{"compound": "inverse spinel SnZn₂O₄", "space_group": "Imma", "system": "Co_Sn defect", "method": "r²SCAN with HSE06 band edges", "number of unpaired electrons in the +1 charge state": 2, "number of unpaired electrons in the 0 charge state": 1, "number of unpaired electrons in the -1 charge state": 0.00}
{"compound": "triclinic WCuO₄ (011̄)", "space_group": "P1̄", "system": "O-terminated, with Cu beneath", "method": "DFT-r2SCAN", "γ_surf [J/m2]": 0.61}
{"compound": "orthorhombic CrBaF₅ (010)", "space_group": "P2₁2₁2₁", "system": "F-terminated, with 2 F beneath", "method": "r²SCAN+U", "outward shift δz of outer F atoms with respect to mid-slab [Å]": -0.19}
{"compound": "monoclinic Ti₃O₃N₂", "space_group": "Cm", "system": "Nᵢ defect, chemical potential limit: equilibrium with host decomposition phases", "method": "r²SCAN with HSE06 band edges", "ΔEf(q = +5) with the Fermi energy at the VBM [eV]": -6.40, "ΔEf(q = +4) with the Fermi energy at the VBM [eV]": -4.35, "ΔEf(q = +3) with the Fermi energy at the VBM [eV]": -2.97, "ΔEf(q = +2) with the Fermi energy at the VBM [eV]": -1.27, "ΔEf(q = 0) with the Fermi energy at the VBM [eV]": 1.69, "ΔEf(q = -1) with the Fermi energy at the VBM [eV]": 3.36}
{"compound": "orthorhombic MoY₂O₅", "space_group": "Pnma", "system": "neutral v_Y defect, Y-rich", "method": "r²SCAN+U", "E_f [eV]": 7.67}
{"compound": "zinc-blende ZnO", "system": "S_O defect, at the allowed chemical potentials that minimize its formation energy", "method": "r²SCAN with HSE06 band edges", "E_form (EF at midgap) [eV]": 1.05}
{"compound": "In3.5Ga3.5Te10", "space_group": "R32", "system": "random alloy", "method": "DFT-HSE06", "calculated band gap [eV]": 1.72}
{"compound": "orthorhombic Ga₂Ca₅Sb₆ (010)", "space_group": "Pbam", "system": "Sb-terminated, with Sb and Ca beneath", "method": "r²SCAN+rVV10", "electron work function [eV]": 3.97}
{"compound": "beta-Ga₂O₃", "system": "(Sn_Ga–F_O) defect complex", "method": "DFT-HSE06", "net magnetic moment of the defect with charge +2 [μ_B]": 0, "net magnetic moment of the defect with charge 0 [μ_B]": 0}
{"compound": "perovskite TmLaO₃", "system": "Ce_La defect, at the allowed chemical potentials that minimize its formation energy", "method": "r²SCAN with HSE06 band edges", "ΔEf(q = +1) with the Fermi energy at the VBM [eV]": -2.71, "ΔEf(q = 0) with the Fermi energy at the VBM [eV]": 0.17, "ΔEf(q = -1) with the Fermi energy at the VBM [eV]": 5.84}
{"compound": "diamond cubic Si", "space_group": "Fd-3m", "system": "interstitial Ag, in the growth that favours it most", "method": "r²SCAN with HSE06 band edges", "E_form (EF at midgap) [eV]": 2.42}
{"compound": "FeGaF6", "space_group": "R-3", "system": "(10-14) surface, ending in 2 F over FeGaF2", "method": "r²SCAN+U", "γ_surf [J/m2]": 0.87}
{"compound": "RhH", "space_group": "Fm-3m", "system": "(100) surface, ending in RhH over RhH", "method": "DFT-r2SCAN", "electron work function [eV]": 4.94}
{"compound": "CdZn2S3", "space_group": "Cc", "system": "(33-1) surface, ending in CdZn2S3 over CdZn2S3, from the bulk band edges", "method": "DFT-HSE06", "EA [eV]": 3.91}
{"compound": "EuZn2Ge2", "space_group": "P4/nmm", "system": "dilute In solute", "method": "DFT-r2SCAN", "remark": "it replaces Ge", "ΔH_soln (at solute saturation) [eV]": 0.14, "solute misfit volume [Å³ per solute atom]": 7.3}
{"compound": "tetragonal Ag₂BaO₂", "space_group": "I4₁/amd", "system": "Oᵢ defect", "method": "r²SCAN with HSE06 band edges", "remark": "further charges may be stable", "acceptor level (0/−1) above Ev [eV]": 1.67, "acceptor level (0/−1) below Ec [eV]": 1.39, "double acceptor level (−1/−2) above Ev [eV]": 1.85, "double acceptor level (−1/−2) below Ec [eV]": 1.21}